formula & symmetry & case & measured & method & theoretical energy gap [eV] \\
\hline
CdTe & - & - & band gap 1.44 eV (298 K) & HSE03 & 1.27 \\
Zn$_{3}$Ga$_{2}$ & R$\bar{3}$m & - & - & DFT (r2SCAN) & 0.00 \\
rock-salt LaP & - & - & - & rSCAN & 0.00 \\
NaNCO & R3m & +1% biaxial strain in the (0001) plane & - & DFT (r2SCAN) & 4.98 \\